Relaxed structures from a DFT study of a Ga vacancy near the interface of pseudomorphic Al0.5Ga0.5N on GaN(0001)

They can include metastable forms and reference structures, such as a clean host or a free molecule. Learned potentials proposed many of the starting structures, and made any amorphous part.

A periodic cell (Al80Ga239N320, charge +3), relaxed in HSE06:
639
Lattice="12.7344 11.0283 0 -12.7344 11.0283 0 0 0 25.6158" pbc="T T T"
N -7.966 10.097 0.628
N -9.531 12.833 0.569
N 0.004 1.831 0.728
N -4.774 4.585 0.68
N -1.585 4.587 0.721
N 1.599 4.573 0.668
N 4.777 4.585 0.716
N -6.37 7.336 0.687
N -3.179 7.343 0.724
N 0.005 7.336 0.676
N 3.187 7.343 0.717
N 6.364 7.344 0.676
N -11.146 10.095 0.734
N -4.769 10.1 0.731
N -1.59 10.097 0.679
N 1.596 10.101 0.721
N 4.773 10.101 0.677
N 7.961 10.105 0.723
N 11.14 10.104 0.681
N -6.362 12.858 0.679
N -3.181 12.857 0.671
N 0.006 12.859 0.724
N 3.183 12.857 0.679
N 6.371 12.86 0.724
N 9.552 12.859 0.68
N -4.775 15.617 0.67
N -1.588 15.617 0.721
N 1.589 15.612 0.681
N 4.778 15.613 0.727
N -3.18 18.378 0.724
N -0.002 18.371 0.683
N 3.183 18.361 0.738
Ga -3.189 3.666 1.343
Ga 3.185 3.651 1.317
Ga -4.774 6.417 1.346
Ga 1.592 6.423 1.34
Ga -6.364 9.169 1.337
Ga 0.002 9.178 1.339
Ga 6.361 9.186 1.339
Ga -11.134 11.937 1.338
Ga -7.963 11.923 1.304
Ga -1.584 11.932 1.341
Ga 4.771 11.938 1.339
Ga -3.18 14.696 1.339
Ga 3.179 14.69 1.342
Ga -4.778 17.461 1.341
Ga 0.002 3.675 1.361
Ga -1.583 6.428 1.354
Ga 4.78 6.44 1.355
Ga -9.551 9.17 1.357
Ga -3.165 9.178 1.358
Ga 3.19 9.189 1.351
Ga 9.55 9.189 1.357
Ga -4.743 11.927 1.363
Ga 1.602 11.942 1.353
Ga 7.962 11.945 1.355
Ga 11.129 11.935 1.352
Ga -6.357 14.722 1.361
Ga 0.006 14.696 1.355
Ga 6.374 14.697 1.356
Ga 1.579 17.44 1.353
Ga 4.783 17.443 1.365
Ga -1.59 17.455 1.356
Ga -0.021 20.199 1.355
N -3.182 3.67 3.297
N 0.005 3.67 3.302
N 3.186 3.655 3.267
N -4.775 6.427 3.298
N -1.587 6.427 3.303
N 1.594 6.42 3.291
N 4.778 6.423 3.299
N -9.545 9.187 3.297
N -6.372 9.186 3.285
N -3.181 9.185 3.304
N 0 9.18 3.293
N 3.187 9.182 3.301
N 6.366 9.182 3.294
N 9.553 9.187 3.305
N -11.13 11.945 3.281
N -7.958 11.94 3.253
N -4.775 11.944 3.297
N -1.594 11.939 3.294
N 1.595 11.941 3.303
N 4.775 11.94 3.295
N 7.963 11.943 3.304
N 11.145 11.941 3.3
N -6.364 14.695 3.294
N -3.186 14.697 3.291
N 0.001 14.699 3.304
N 3.182 14.698 3.297
N 6.371 14.7 3.305
N -4.778 17.453 3.293
N -1.59 17.457 3.304
N 1.588 17.455 3.303
N 4.778 17.456 3.31
N -0.002 20.213 3.301
Ga 0.004 1.831 3.936
Ga -4.774 4.589 3.943
Ga -1.592 4.589 3.94
Ga 1.598 4.586 3.936
Ga 4.772 4.586 3.931
Ga -6.365 7.345 3.941
Ga -3.182 7.344 3.94
Ga 0.004 7.345 3.939
Ga 3.183 7.346 3.937
Ga 6.368 7.348 3.939
Ga -11.142 10.104 3.935
Ga -7.956 10.104 3.936
Ga -4.775 10.099 3.936
Ga -1.587 10.102 3.94
Ga 1.593 10.102 3.935
Ga 4.777 10.105 3.938
Ga 7.957 10.104 3.938
Ga 11.142 10.104 3.947
Ga -9.544 12.857 3.934
Ga -6.369 12.857 3.933
Ga -3.178 12.863 3.94
Ga 0.002 12.859 3.936
Ga 3.186 12.86 3.94
Ga 6.367 12.86 3.937
Ga 9.552 12.863 3.944
Ga -4.77 15.62 3.94
Ga -1.591 15.617 3.937
Ga 1.593 15.615 3.944
Ga 4.775 15.614 3.941
Ga -3.184 18.375 3.938
Ga -0.001 18.373 3.947
Ga 3.183 18.371 3.941
N 0.005 1.833 5.889
N -4.774 4.593 5.895
N -1.589 4.59 5.894
N 1.597 4.587 5.888
N 4.773 4.587 5.884
N -3.183 7.348 5.893
N 0.002 7.346 5.892
N 3.183 7.346 5.89
N 6.366 7.347 5.891
N -6.367 7.352 5.893
N -11.141 10.108 5.888
N -7.959 10.11 5.887
N -4.778 10.106 5.888
N -1.591 10.105 5.892
N 1.591 10.105 5.89
N 4.775 10.106 5.891
N 7.959 10.106 5.892
N 11.144 10.107 5.898
N -9.547 12.86 5.884
N -6.371 12.861 5.883
N -3.185 12.862 5.891
N -0.001 12.863 5.891
N 3.184 12.864 5.893
N 6.368 12.863 5.892
N 9.553 12.864 5.896
N -4.778 15.618 5.891
N -1.593 15.62 5.891
N 1.592 15.621 5.896
N 4.775 15.621 5.894
N -3.185 18.377 5.891
N 0 18.379 5.898
N 3.183 18.381 5.894
Ga -3.183 3.674 6.531
Ga 0.002 3.672 6.531
Ga 3.185 3.67 6.531
Ga -4.775 6.431 6.53
Ga -1.591 6.43 6.53
Ga 1.593 6.428 6.528
Ga 4.775 6.428 6.527
Ga -9.551 9.189 6.532
Ga -6.368 9.188 6.531
Ga -3.183 9.187 6.528
Ga 0.001 9.186 6.528
Ga 3.183 9.187 6.527
Ga 6.366 9.188 6.527
Ga 9.549 9.187 6.53
Ga -11.14 11.944 6.532
Ga -7.959 11.944 6.534
Ga -4.777 11.943 6.528
Ga -1.591 11.943 6.528
Ga 1.592 11.944 6.527
Ga 4.776 11.945 6.528
Ga 7.958 11.944 6.529
Ga 11.145 11.946 6.532
Ga -6.369 14.699 6.528
Ga -3.183 14.701 6.528
Ga 0 14.701 6.529
Ga 3.184 14.701 6.531
Ga 6.367 14.701 6.53
Ga -4.776 17.459 6.527
Ga -1.593 17.458 6.53
Ga 1.592 17.458 6.532
Ga 4.775 17.458 6.53
Ga 0.002 20.217 6.532
N -3.184 3.677 8.486
N 0.001 3.674 8.491
N 3.183 3.672 8.487
N -4.777 6.435 8.485
N -1.593 6.433 8.487
N 1.591 6.429 8.485
N 4.774 6.429 8.485
N -9.551 9.193 8.492
N -6.371 9.192 8.486
N -3.186 9.19 8.485
N -0.001 9.189 8.483
N 3.182 9.189 8.484
N 6.367 9.189 8.482
N 9.551 9.19 8.486
N -11.14 11.948 8.491
N -7.961 11.948 8.489
N -4.779 11.947 8.486
N -1.593 11.946 8.482
N 1.591 11.946 8.484
N 4.775 11.947 8.483
N 7.959 11.948 8.486
N 11.145 11.949 8.488
N -6.37 14.701 8.487
N -3.184 14.703 8.482
N -0.001 14.704 8.486
N 3.183 14.705 8.485
N 6.366 14.705 8.488
N -4.776 17.46 8.481
N -1.592 17.461 8.487
N 1.592 17.462 8.486
N 4.774 17.463 8.488
N 0.003 20.221 8.488
Ga 0.001 1.836 9.127
Ga -4.776 4.597 9.118
Ga -1.594 4.595 9.12
Ga 1.594 4.594 9.123
Ga 4.772 4.593 9.123
Ga -6.368 7.353 9.12
Ga -3.187 7.352 9.121
Ga 0 7.353 9.116
Ga 3.181 7.352 9.116
Ga 6.368 7.353 9.113
Ga -11.144 10.111 9.129
Ga -7.959 10.111 9.126
Ga -4.777 10.108 9.12
Ga -1.592 10.109 9.116
Ga 1.589 10.109 9.117
Ga 4.775 10.11 9.114
Ga 7.956 10.109 9.118
Ga 11.143 10.11 9.117
Ga -9.55 12.866 9.128
Ga -6.37 12.864 9.125
Ga -3.183 12.866 9.115
Ga -0.002 12.865 9.118
Ga 3.184 12.867 9.116
Ga 6.365 12.866 9.119
Ga 9.55 12.868 9.117
Ga -4.774 15.624 9.114
Ga -1.593 15.622 9.118
Ga 1.592 15.624 9.118
Ga 4.773 15.623 9.121
Ga -3.185 18.38 9.118
Ga 0.001 18.381 9.118
Ga 3.182 18.38 9.122
N 0.001 1.837 11.094
N -4.776 4.602 11.077
N -1.596 4.597 11.082
N 1.596 4.596 11.086
N 4.768 4.594 11.089
N -6.368 7.358 11.078
N -3.19 7.354 11.082
N -0.001 7.356 11.074
N 3.179 7.354 11.077
N 6.368 7.356 11.07
N -11.145 10.116 11.095
N -7.959 10.118 11.089
N -4.78 10.109 11.08
N -1.593 10.112 11.073
N 1.587 10.111 11.077
N 4.775 10.114 11.071
N 7.955 10.111 11.078
N 11.143 10.113 11.076
N -9.55 12.869 11.093
N -6.375 12.864 11.091
N -3.184 12.869 11.072
N -0.004 12.867 11.077
N 3.184 12.871 11.073
N 6.363 12.869 11.079
N 9.552 12.872 11.075
N -4.774 15.627 11.07
N -1.595 15.624 11.078
N 1.593 15.628 11.075
N 4.771 15.628 11.082
N -3.187 18.382 11.078
N 0.002 18.385 11.077
N 3.18 18.383 11.084
Ga -3.19 3.679 11.714
Ga -0.003 3.682 11.703
Ga 3.18 3.674 11.73
Ga -4.781 6.436 11.718
Ga -1.594 6.439 11.703
Ga 1.587 6.44 11.711
Ga 4.776 6.442 11.697
Ga -9.55 9.191 11.709
Ga -6.368 9.191 11.718
Ga -3.184 9.194 11.706
Ga -0.005 9.194 11.712
Ga 3.183 9.197 11.699
Ga 6.362 9.194 11.709
Ga 9.549 9.194 11.7
Ga -4.771 11.948 11.702
Ga -1.594 11.948 11.712
Ga 11.135 11.948 11.712
Ga -11.138 11.952 11.726
Ga -7.965 11.95 11.733
Ga 1.592 11.952 11.701
Ga 4.771 11.95 11.711
Ga 7.957 11.952 11.701
Ga -6.363 14.71 11.698
Ga -3.186 14.705 11.711
Ga 0.001 14.707 11.702
Ga 3.18 14.706 11.714
Ga 6.366 14.709 11.704
Ga -4.779 17.464 11.71
Ga -1.592 17.464 11.701
Ga 1.589 17.462 11.716
Ga 4.776 17.466 11.71
Ga -0.006 20.218 11.715
N -3.219 3.667 13.686
N 0.023 3.702 13.664
N 3.152 3.657 13.724
N -4.811 6.425 13.691
N 1.558 6.426 13.682
N -1.567 6.459 13.662
N 4.805 6.463 13.655
N -9.522 9.211 13.67
N -6.399 9.179 13.69
N -3.159 9.215 13.665
N -0.034 9.18 13.683
N 3.211 9.215 13.657
N 6.335 9.181 13.679
N 9.578 9.214 13.658
N -7.997 11.94 13.726
N -1.622 11.935 13.681
N 4.743 11.937 13.681
N 11.106 11.935 13.685
N -11.106 11.974 13.709
N -4.742 11.966 13.66
N 1.621 11.971 13.657
N 7.985 11.972 13.658
N -6.332 14.731 13.657
N -3.214 14.691 13.68
N 0.03 14.727 13.659
N 3.152 14.693 13.684
N 6.394 14.73 13.662
N -4.806 17.451 13.679
N -1.563 17.482 13.658
N 1.562 17.45 13.689
N 4.804 17.488 13.671
N -0.034 20.205 13.688
Al 1.576 4.612 14.249
Ga -0.017 1.851 14.265
Al -4.783 4.604 14.263
Ga -1.601 4.608 14.271
Ga 4.793 4.616 14.256
Al -6.371 7.36 14.273
Ga -3.187 7.362 14.277
Al -0.008 7.363 14.257
Ga 3.183 7.366 14.267
Al 6.369 7.364 14.253
Ga -11.144 10.098 14.273
Al -7.96 10.102 14.262
Ga -4.776 10.114 14.283
Al -1.597 10.116 14.261
Ga 1.591 10.119 14.27
Al 4.772 10.117 14.256
Ga 7.958 10.119 14.268
Al 11.135 10.113 14.257
Al -9.551 12.872 14.311
Ga -6.347 12.88 14.261
Al -3.18 12.871 14.259
Ga 0.002 12.872 14.271
Al 3.18 12.872 14.258
Ga 6.364 12.875 14.271
Al 9.54 12.874 14.257
Al -4.769 15.632 14.255
Ga -1.589 15.627 14.27
Al 1.59 15.626 14.26
Ga 4.775 15.63 14.276
Ga -3.182 18.387 14.268
Al -0.005 18.379 14.259
Ga 3.184 18.383 14.284
N 0.004 1.866 16.234
N -4.815 4.59 16.165
N -1.572 4.623 16.237
N 1.538 4.603 16.154
N 4.821 4.64 16.223
N -0.042 7.347 16.159
N 6.34 7.35 16.153
N -6.405 7.351 16.181
N -3.163 7.379 16.242
N 3.209 7.38 16.232
N -11.121 10.111 16.246
N -7.991 10.083 16.168
N -1.632 10.099 16.161
N 1.616 10.134 16.232
N 4.74 10.1 16.155
N 7.986 10.138 16.23
N 11.105 10.098 16.16
N -6.313 12.9 16.222
N -3.21 12.855 16.157
N 0.029 12.889 16.232
N 3.149 12.856 16.157
N 6.39 12.894 16.233
N 9.508 12.86 16.159
N -4.801 15.616 16.153
N -1.563 15.643 16.232
N 1.559 15.611 16.16
N 4.8 15.651 16.239
N -3.154 18.405 16.23
N -0.037 18.36 16.16
N -4.76 10.131 16.252
N -9.582 12.859 16.318
N 3.21 18.41 16.255
Ga 3.176 3.786 16.73
Ga -3.204 3.684 16.795
Al -0.013 3.694 16.787
Ga -4.79 6.439 16.807
Al -1.596 6.449 16.793
Ga 1.571 6.464 16.792
Al 4.789 6.47 16.785
Al -9.543 9.196 16.817
Ga -6.378 9.189 16.834
Al -3.183 9.202 16.801
Ga -0.015 9.202 16.795
Al 3.186 9.209 16.789
Ga 6.356 9.202 16.791
Al 9.546 9.198 16.788
Al -11.214 11.916 16.75
Ga -7.867 11.909 16.757
Ga 11.104 11.946 16.791
Al -4.75 11.959 16.805
Ga -1.597 11.951 16.798
Al 1.596 11.959 16.791
Ga 4.762 11.952 16.794
Al 7.952 11.96 16.789
Al -6.345 14.723 16.791
Ga -3.189 14.704 16.798
Al 0.004 14.711 16.792
Ga 3.173 14.704 16.797
Al 6.366 14.716 16.795
Ga -4.782 17.467 16.792
Al -1.594 17.463 16.789
Ga 1.579 17.456 16.797
Al 4.778 17.469 16.804
Ga -0.03 20.199 16.792
N 0.031 3.702 18.692
N 3.155 3.697 18.744
N -1.566 6.462 18.694
N 4.811 6.473 18.685
N -9.509 9.241 18.742
N -3.161 9.22 18.701
N 3.215 9.219 18.688
N 9.578 9.219 18.686
N -11.136 11.96 18.686
N -4.736 11.975 18.691
N 1.628 11.972 18.688
N 7.986 11.978 18.687
Al -9.543 12.887 18.662
N -6.33 14.747 18.679
N 0.034 14.729 18.69
N 6.397 14.736 18.693
N -1.563 17.482 18.687
N 4.806 17.495 18.704
N -3.223 3.673 18.761
N -4.824 6.439 18.775
N 1.556 6.425 18.76
N -6.445 9.22 18.833
N -0.035 9.18 18.759
N 6.334 9.187 18.753
N -1.619 11.934 18.759
N 4.742 11.938 18.757
N 11.101 11.938 18.761
N -7.968 11.958 18.751
N -3.216 14.692 18.761
N 3.153 14.693 18.761
N -4.806 17.458 18.753
N 1.559 17.451 18.764
N -0.044 20.2 18.762
Ga -0.017 1.857 19.299
Al -4.793 4.609 19.326
Ga -1.599 4.615 19.322
Al 1.576 4.609 19.298
Ga 4.814 4.626 19.29
Al -6.39 7.374 19.346
Ga -3.185 7.37 19.331
Al -0.015 7.363 19.316
Ga 3.192 7.375 19.314
Al 6.372 7.371 19.313
Ga -11.158 10.098 19.307
Ga -4.768 10.139 19.339
Al -1.6 10.115 19.325
Ga 1.597 10.124 19.322
Al 4.768 10.118 19.321
Ga 7.961 10.127 19.319
Al 11.12 10.11 19.315
Al -3.182 12.869 19.331
Ga 0.012 12.874 19.324
Al 3.178 12.869 19.324
Ga 6.367 12.881 19.323
Al 9.527 12.878 19.315
Al -4.771 15.636 19.326
Ga -1.584 15.627 19.324
Al 1.586 15.618 19.323
Ga 4.78 15.632 19.329
Ga -3.176 18.393 19.32
Al -0.015 18.366 19.317
Ga 3.188 18.38 19.323
Al -7.994 10.192 19.375
Ga -6.329 12.907 19.408
N -4.819 4.592 21.222
N 1.558 4.568 21.205
N -0.045 7.336 21.214
N -6.429 7.377 21.244
N 6.351 7.363 21.211
N -1.624 10.087 21.221
N 4.739 10.096 21.217
N 11.095 10.097 21.217
N -3.169 12.843 21.225
N 3.153 12.848 21.219
N 9.496 12.864 21.213
N 1.559 15.594 21.218
N -4.786 15.655 21.221
N -0.045 18.333 21.215
N 0.019 1.853 21.274
N -1.556 4.611 21.289
N 4.841 4.655 21.267
N -3.159 7.375 21.296
N 3.217 7.372 21.287
N -11.163 10.074 21.286
N -4.748 10.139 21.308
N 1.623 10.126 21.288
N 7.988 10.143 21.285
N 0.048 12.881 21.287
N 6.392 12.894 21.287
N -6.195 12.973 21.276
N -1.557 15.635 21.289
N 4.805 15.65 21.294
N -3.141 18.416 21.285
N 3.207 18.389 21.291
N -8.088 10.247 21.426
Al -4.765 11.991 21.827
Al -6.312 14.693 21.825
Ga -3.191 14.695 21.842
Ga -3.206 3.686 21.859
Al -0.008 3.68 21.866
Ga 3.208 4.053 21.933
Ga -4.79 6.438 21.863
Al -1.595 6.44 21.86
Ga 1.562 6.491 21.855
Al 4.818 6.503 21.851
Al -9.657 9.109 21.913
Ga -6.326 9.201 21.918
Al -3.17 9.199 21.864
Ga -0.01 9.197 21.858
Al 3.191 9.208 21.857
Ga 6.358 9.211 21.856
Al 9.536 9.197 21.859
Ga -1.576 11.941 21.852
Ga 4.764 11.948 21.858
Ga 11.053 11.938 21.859
Al 1.607 11.951 21.858
Al 7.944 11.96 21.859
Al 0.006 14.696 21.857
Ga 3.176 14.693 21.86
Al 6.368 14.711 21.862
Al -1.602 17.444 21.858
Ga 1.565 17.422 21.862
Ga -4.769 17.483 21.85
Al 4.777 17.459 21.874
Ga -0.093 20.139 21.864
Al -11.482 11.729 21.969
N -8.489 11.426 22.081
N -8.341 11.535 23.33
N 4.814 6.446 23.746
N -11.175 11.933 23.748
N -4.69 11.947 23.75
N -6.311 14.763 23.744
N 3.163 3.63 23.769
N -3.215 3.651 23.816
N 0.035 3.686 23.752
N -4.8 6.398 23.819
N -1.552 6.447 23.754
N 1.565 6.397 23.806
N -9.579 9.117 23.779
N -6.369 9.127 23.845
N -3.141 9.204 23.76
N -0.025 9.157 23.815
N 3.222 9.203 23.752
N 6.331 9.173 23.815
N 9.579 9.215 23.753
N -1.594 11.91 23.816
N 4.744 11.924 23.817
N 11.094 11.923 23.811
N 1.638 11.957 23.754
N 7.99 11.967 23.753
N -3.216 14.678 23.816
N 0.033 14.709 23.754
N 3.149 14.676 23.819
N 6.405 14.719 23.757
N 1.536 17.41 23.818
N -4.804 17.467 23.813
N -1.566 17.473 23.754
N 4.808 17.467 23.767
N -0.059 20.18 23.817
Al -9.643 12.847 24.305
Ga -0.058 1.856 24.421
Al -4.779 4.58 24.401
Ga -1.6 4.602 24.393
Al 1.559 4.595 24.409
Ga 4.818 4.616 24.41
Al -6.356 7.297 24.415
Ga -3.173 7.347 24.393
Al -0.004 7.346 24.399
Ga 3.193 7.36 24.39
Al 6.37 7.363 24.399
Al -7.976 9.895 24.385
Ga -11.172 10.041 24.435
Ga -4.742 10.094 24.412
Al -1.58 10.095 24.4
Ga 1.602 10.108 24.389
Al 4.771 10.108 24.398
Ga 7.957 10.115 24.392
Al 11.118 10.1 24.408
Al -3.113 12.86 24.392
Ga 0.026 12.857 24.391
Al 3.185 12.855 24.399
Ga 6.368 12.865 24.392
Al 9.528 12.864 24.404
Ga -6.027 13.047 24.445
Ga -1.577 15.618 24.388
Al 1.582 15.592 24.402
Ga 4.781 15.602 24.396
Al -4.731 15.675 24.392
Al -0.019 18.349 24.408
Ga 3.163 18.294 24.418
Ga -3.172 18.395 24.392
